{"compound": "the gas-phase dissociative ionization e⁻ + ZrF3 → ZrF2 + F⁺ + 2 e⁻", "method": "ωB97M-V//ωB97X-D3(BJ)", "remark": "not checked against measurements; a ground state's spin is unsure", "thermochemical threshold at 0 K [eV]": 24.37}
{"compound": "InGaZnO4", "space_group": "P2/m", "system": "Zn on Ga's site next to Zn on Ga's site, with its cations ordered, in its lowest form at each charge", "method": "DD-r²SCAN", "remark": "the supercell may bias an open shell's anisotropy; not checked against measurements", "biaxial strain coefficient of the formation energy, (001) plane, tensile strain positive, charge state q = 0 [meV/%]": -42, "∂E_form/∂ε for [100] uniaxial loading with free lateral relaxation, tensile strain positive, charge 0 [meV/%]": -11}
{"compound": "amorphous Ga2O3", "system": "H atom (neighbours Ga at 1.57 Å (which has 4 O); nearest O at 2.47 and 2.57 Å) at interstitial H (charge -1; as H on metal; nearest metals Ga at 1.6 Å, Ga at 2.8 Å, Ga at 2.9 Å, Ga at 3.0 Å and Ga at 3.2 Å)", "method": "DFT-r2SCAN", "remark": "such values missed their lab check, which had only other elements; a learned potential made the glass; usually not the lowest form at this charge", "²H QCC (C_Q) [MHz]": 0.070, "η (EFG)": 0.09}
{"compound": "zirconium trialuminide", "space_group": "No. 139", "system": "Zr randomly substituted for Al, Al3Zr-type structure, defects on 4% of Al positions, 2.9 per 100 lattice sites overall", "method": "DFT-PBEsol", "RMS atomic displacement from lattice sites [Å]": 0.06, "largest principal strain against the perfect crystal at equal volume (in any cell, uncertain by up to 2 points) [%]": 0.8}
{"compound": "third transition state in the aqueous cleavage of the Si-O bond of SiF3-OAs(OH)2 (a cluster model of arsenic-doped oxide) by HF", "system": "3 further explicit waters, etchant at 1 mol/L, associative path; at this point: H transfer", "method": "ωB97M-V/SMD//B3LYP-D4", "Si-O Wiberg bond order (bond to the leaving group)": 0.49, "IAO-derived charge of the silicon center [e]": 1.98, "net atomic charge of the leaving O from IAO population analysis [e]": -0.84}
{"compound": "pristine Ag(111)", "system": "ordered monolayer of the carboxylic acid C5H10O2 (R-COOH → RCOO* + ½ H2, R = butyl)", "method": "optB88-vdW on rev-vdW-DF2 geometries", "remark": "not checked against measurements; a small difference, which magnifies errors", "grafting energy per additional molecule between grafting densities of 3.97 and 4.63 nm⁻² (negative = favourable) [eV]": -0.2, "grafting energy per additional molecule between grafting densities of 4.63 and 5.56 nm⁻² (negative = favourable) [eV]": -1.3}
{"compound": "gas-phase dissociative ionization e⁻ + SiMe(NH2)3 → Si(NH2)3⁺ + CH3 + 2 e⁻", "method": "B2GP-PLYP-D3(BJ)//ωB97X-D3(BJ)", "remark": "not checked against measurements", "thermochemical threshold at 0 K [eV]": 9.23}
{"compound": "the midpoint of the slip by 1/6[11-2] on (111) in a random fcc Ir0.667Ru0.333 alloy", "system": "without segregation", "method": "DFT-r2SCAN", "remark": "not checked against measurements", "γ_GSF [mJ/m²]": 738}
{"compound": "gas-phase reaction Y(SMe)3 → Y(SMe)2 + SMe", "method": "PBE0-D3(BJ)", "remark": "not checked against measurements", "bond-breaking enthalpy at 298 K [kJ mol⁻¹]": 368.1, "ΔS_rxn at 298 K and 1 bar [J/(mol K)]": 173}
{"compound": "hole-induced peroxide defect (self-trapped holes, net charge +2) in amorphous In-Ga-Zn oxide of atomic ratio In:Ga:Zn = 2:1:2", "system": "on atoms within a few Å of an O site at the top of the valence band, originally bonded to In at 2.06 Å, In at 2.08 Å, Zn at 2.09 Å, Zn at 2.20 Å, Fermi level at the conduction band minimum, against the perfect film", "method": "DFT-r2SCAN", "remark": "a learned potential made the glass; not checked against measurements, and a related check on crystals missed; one site in one model; the holes would rather be in the valence band", "E_f (q = +2) [eV]": 2.84}
{"compound": "amorphous SiO2 with 4.1 OH/nm²", "system": "reaction O-H* + Hf(MeCp)2Me2 → O-Hf(MeCp)2Me* + CH4 (Hf(MeCp)2Me2 = dimethylbis(methylcyclopentadienyl)hafnium) at a full inhibitor layer of (dimethylamino)trimethylsilane (bound by SiMe3(NMe2) + H* → SiC3H9* + C2H7N; 2.8 per nm²), 1.45 nm² surface unit cell, gas-phase pressure of 10 Pa", "method": "transition-state theory on ωB97M-V//r²SCAN+rVV10", "remark": "not checked against measurements; a spectator ligand has slipped on or left its metal; from a constrained structure, not a true saddle; one patch of a glass that a learned potential made; the slab has a lower form; with estimated vibrations", "common logarithm of the net per-site reaction rate in s⁻¹ at 150 °C, competition from other reactions ignored": -21.0, "common logarithm of the net per-site reaction rate in s⁻¹ at 250 °C, competition from other reactions ignored": -17.5, "common logarithm of the net per-site reaction rate in s⁻¹ at 350 °C, competition from other reactions ignored": -15.0}
{"compound": "Pt_5 cluster on uncovered β-Mo2N(001)", "system": "most stable horizontal arrangement", "method": "DFT-PBEsol", "shortest Pt-Pt internuclear distance in the cluster [Å]": 2.76, "d_min to surface N [Å]": 2.14, "Σq_Bader over the cluster atoms [e]": -2.77, "Hirshfeld net spin population N↑ − N↓ of the cluster [μB]": 0.0, "cluster–substrate binding energy excluding the relaxation of the detached cluster (positive = bound) [eV]": 21.43}
{"compound": "a-HfSiO4", "system": "reaction Si-O + H2 → Si-H + H-O of one molecule with one Si-O bond, for one 1.6 Å Si–O bond selected for low product energy, attacked Si coordinated by 4 O, leaving O by 2 Si, Si–O–Si angle 130°", "method": "transition-state theory on r²SCAN+rVV10", "remark": "not checked against measurements; a learned potential made the glass; may be several orders of magnitude too high; the search is unsure in glasses with a metal; the attacked bond doesn't fully break; no tunnelling or back reaction", "log10 of the first-order rate constant in s⁻¹ at 25 °C for a molecule adjacent to the bond": -15.5, "common logarithm of the rate per bond in s⁻¹ at sorption equilibrium with 1 bar of gas at 25 °C": -21.5}
{"compound": "amorphous Al2O3 with 7.2 OH/nm²", "system": "MoO2Cl2 adsorbed on a full inhibitor layer of methanesulfonic acid (bound by MeSO3H + OH* → CH3SO3* + H2O; 3.6 per nm²), less one molecule per cell,, 1.11 nm² surface unit cell", "method": "transition-state theory on r²SCAN+rVV10", "remark": "not checked against measurements; one patch of a glass that a learned potential made; the slab has a lower form; with estimated vibrations", "Arrhenius E_des for intact molecular desorption at 400 °C [eV]": 1.28, "log10 of the attempt frequency for molecular desorption in s⁻¹ at 400 °C": 17.6, "common logarithm of k_des in s⁻¹ for the molecularly adsorbed species leaving intact at 250 °C": 5.3, "common logarithm of k_des in s⁻¹ for the molecularly adsorbed species leaving intact at 400 °C": 8.0, "common logarithm of k_des in s⁻¹ for the molecularly adsorbed species leaving intact at 550 °C": 9.7}
{"compound": "antiparallel bilayer SnSe2 with AbC AcB stacking", "system": "P⊥ = 1 GPa, sites bottom → top, anions uppercase", "method": "DFT (LDA)", "remark": "not checked against measurements", "valence band edge Ev relative to the vacuum above the top surface [eV]": -5.988, "CBM vs. vacuum (top surface) [eV]": -5.486}
{"compound": "cleavage of the Ga–As bond by aqueous HF2⁻ in the Ga(OH)2(H2O)-AsH2 cluster model of GaAs", "system": "explicit solvation by 3 further H2O, 1 mol dm⁻³ etchant, mechanism in which the metal first coordinates the new ligand", "method": "B3LYP-D4/C-PCM", "remark": "this method missed its lab check; the metal has fewer neighbors than in many solids, so may react far more easily than its film; the metal may hold too few waters; ωB97M-V's barriers on metals are below measured ones", "Gibbs free energy increase at 25 °C between the two points that define the ωB97M-V barrier [kJ mol⁻¹]": 75.3}
{"compound": "calcium monosilicide", "space_group": "No. 63", "system": "vacant Si site (VSi)", "method": "RPBE + dilute-defect thermodynamics", "remark": "the same calculation in r2SCAN missed its lab check on diffusion in compounds", "effective formation energy at 300 °C in the stoichiometric crystal [eV]": 1.23, "Arrhenius formation energy at 300 °C in Ca-rich material (0.2 at.% excess Ca) [eV]": 0.00, "Arrhenius formation energy at 300 °C in Si-rich material (0.2 at.% excess Si) [eV]": 2.22}
{"compound": "bare Si(100), with buckled dimers (p(2×2))", "system": "N atom (in C4H10N; bonded to 2 C, and to Si of the surface) of reacted SiH3(NEt2) (split into SiH3 (on Si) and C4H10N (on Si)), coverage 0.85 per nm²", "method": "r²SCAN ΔSCF on r²SCAN+rVV10 geometries", "remark": "not checked against measurements; other products may be lower", "core-level N 1s binding-energy shift (relative to N bonded to 2 C and Si in gaseous SiH3(NEt2)) [eV]": -0.99, "initial-state part of the N 1s shift (relative to N bonded to 2 C and Si in gaseous SiH3(NEt2)) [eV]": 1.00, "final-state (screening) part of the N 1s shift (relative to N bonded to 2 C and Si in gaseous SiH3(NEt2)) [eV]": -1.99}
{"compound": "amorphous MoO3 surface bearing 4.1 OH groups per square nanometer, a model of the native oxide on Mo metal", "system": "tetraisopropoxohafnium adsorbed, 1.46 nm² surface unit cell", "method": "transition-state theory on optB88-vdW//r²SCAN+rVV10", "remark": "not checked against measurements; includes a rearrangement of the surface; one patch of a glass that a learned potential made", "Arrhenius E_des for intact molecular desorption at 250 °C [eV]": 2.11, "common logarithm of k_des in s⁻¹ for the molecularly adsorbed species leaving intact at 150 °C": -3.4, "common logarithm of k_des in s⁻¹ for the molecularly adsorbed species leaving intact at 250 °C": 1.4, "common logarithm of k_des in s⁻¹ for the molecularly adsorbed species leaving intact at 350 °C": 4.6, "common logarithm of k_des in s⁻¹ for the molecularly adsorbed species leaving intact at 450 °C": 7.0}
{"compound": "Pca2_1 ZrO2 (011) slab in vacuum (8 cation layers)", "system": "polar axis along c, 1×2 cell, F⁻ adsorption on the positive face and F-for-O substitution on the negative face, 1 of each per 76 Å² cell", "method": "one-shot HSE06 on r²SCAN+rVV10 orbitals and geometries", "remark": "not checked against measurements; includes the effect of the field from its faces' net charge; it may have no barrier to the lower form; rough, as the bare film leaves this phase; only metastable", "total-energy change from the pristine slab per charge pair introduced at the surfaces, with HF as reactant and H2O as product (negative = exothermic) [eV]": -0.335}
{"compound": "gas-phase dissociative ionization e⁻ + Ga(allyl)Me2 → GaMe2 + allyl⁺ + 2 e⁻", "method": "r²SCAN-D4//ωB97X-D3(BJ)", "remark": "not checked against measurements", "thermochemical threshold at 0 K [eV]": 10.61}
{"compound": "Al0.75Sc0.25N, layered hexagonal, buckling suppressed by constraint, Ga dopant on 16.7% of cation sites", "system": "epitaxially strained to the (0001) plane of the wurtzite phase at -3% biaxial strain, single Al28Sc12Ga8N48 SQS", "method": "DFT (LDA)", "remark": "not checked against measurements", "energy referenced to the wurtzite film [meV per formula unit]": 545.1}
{"compound": "reaction [RuCl2(CO)3]2(g) + 13 SiH2Cl2(g) → Ru2Si3(s) + 10 SiHCl3(g) + 6 CO(g) + 8 H2(g)", "method": "r²SCAN+rVV10//rev-vdW-DF2", "remark": "this method missed its lab check, putting depositions too far uphill", "ΔE_elec of reaction [eV]": -0.46, "free energy change of the reaction at 200 °C, 1 bar of each gas [eV]": -6.71, "free energy change of the reaction at 300 °C, 1 bar of each gas [eV]": -7.85, "free energy change of the reaction at 400 °C, 1 bar of each gas [eV]": -9.01}
{"compound": "otherwise H-saturated Si(001)(2×1) containing rebonded SB steps", "system": "reaction SiH2Cl2(g) → SiH2Cl* + Cl* (dissociative adsorption; SiH2Cl goes to the Ge atom and Cl to the Si atom) at two neighbouring rebonded atoms at a step's foot (bare Si and bare Ge), surface cell area 4.73 nm²", "method": "r²SCAN+rVV10", "interatomic distance of the newly created Si-Ge bond in the reaction product [Å]": 2.37, "interatomic distance of the newly created Cl-Si bond in the reaction product [Å]": 2.09}
{"compound": "greenockite (cadmium sulfide)", "system": "Ni substitutional on Cd (NiCd), each chemical potential set to the energy per atom of the pure element", "method": "r²SCAN+rVV10 with HSE06 band edges", "remark": "not checked against measurements", "defect formation enthalpy with the Fermi energy at midgap [eV]": 1.25, "favoured charge state with the Fermi energy at the middle of the band gap [e]": 0.00}
{"compound": "the gas-phase reaction Al(acac)3 + NH3 → Al(NH2)(acac)2 + Hacac", "system": "acac: acetylacetonato", "method": "ωB97M-V", "remark": "not checked against measurements; the saddle lies below the separated products; the barrier from the reactants' complex may be much higher", "one-step activation enthalpy at 298 K relative to the separated reactants [kJ mol⁻¹]": 132.0, "one-step free-energy barrier at T = 298 K and p = 1 bar, measured from the isolated reactants [kJ mol⁻¹]": 175, "one-step free-energy barrier at T = 500 K and p = 1 bar, measured from the isolated reactants [kJ mol⁻¹]": 205, "one-step free-energy barrier at T = 700 K and p = 1 bar, measured from the isolated reactants [kJ mol⁻¹]": 235, "single-step activation entropy from isolated reactants at T = 298 K, p = 1 bar [J/(mol K)]": -144}
{"compound": "reaction Ta(N(CH3)2)* → Ta* + N(CH3)2* on N-terminated ε-TaN(10-11)", "method": "RPBE//rev-vdW-DF2", "remark": "this method puts whole depositions too far uphill", "energy of reaction with all species adsorbed separately [eV]": 0.77}
{"compound": "β-Si3N4", "space_group": "P63/m", "system": "interstitial N, charge +1, C1 symmetry, local vibrational mode: the 2nd highest of 2, mainly a stretch of Si-N, in a phonon gap", "method": "DFT-r2SCAN", "remark": "the structure may be metastable in r2SCAN; may lie within the host's longitudinal optical band", "KE(defect N)/KE(mode)": 0.52, "kinetic energy fraction of the mode localized on a Si neighbor at 1.77 Å from the defect N": 0.15, "normalised kinetic energy distribution (KED) weight in the mode for a neighbouring N atom 1.25 Å away from the defect's N": 0.13, "kinetic energy fraction of the mode localized on a Si neighbor at 1.84 Å from the defect N": 0.04, "polar angle θ of the displacement relative to c (defect N) [°]": 86}
{"compound": "amorphous Al2O3 on amorphous InGaZnO4", "system": "added C atom (bonded to 1 H at 1.09 Å and 3 O at 1.39 to 1.42 Å; 0.6 Å into the amorphous InGaZnO4 from the interface) at C on O's site with added H (charge +3; 0.3 Å into the amorphous InGaZnO4 from the interface) in a stack", "method": "HSE06 ΔSCF", "remark": "atoms' shifts narrowly missed their lab check; one small model of the interface; includes a wider rearrangement of the stack; atoms move off their sites; a lower structure may be missing", "C 1s binding energy relative to the valence band maximum of amorphous InGaZnO4, calibrated to one measured peak [eV]": 286.95}
{"compound": "perovskite SrTiO3 with 1 Ta for Ti and 1 N for O in 4 formula units", "system": "lowest arrangement found, stress-free, space group P4, pseudocubic axes a ≤ b ≤ c", "method": "DFT-PBEsol", "remark": "not checked against measurements; the cell is polar, so this may be a frozen ferroelectric's response; omits the quantum motion that keeps real SrTiO3 non-polar; includes local shifts around the defects", "formal-charge ionic polarization [μC/cm2]": 10.1}
{"compound": "molybdenite (molybdenum disulfide)", "space_group": "No. 194", "system": "Mn substitutional on Mo (MnMo)", "method": "r²SCAN+rVV10 with HSE06 band edges", "remark": "a charge may not be stable; this method missed its lab check", "lowest stable charge state [e]": -2}
{"compound": "wurtzite AlN with Sc on 16.7% of the cation sites, with the dopants filling whole columns along c", "system": "stress-free, Al40Sc8N48 cell, single domain", "method": "DFT-r2SCAN", "elastic stiffness C11 [GPa]": 353, "elastic stiffness C12 [GPa]": 147, "elastic stiffness C13 [GPa]": 119, "elastic stiffness C33 [GPa]": 300, "elastic stiffness C44 [GPa]": 112}